Calculated properties

Q: What does AM05 give for the ordered KCl0.6Br0.4(11-20) surface [R-3m, No. 166] (t_film = 9.0 Å) (remark: doubtful: it includes the strain energy of another functional's geometry)?
A: The surface energy σ is 0.2 J m-2.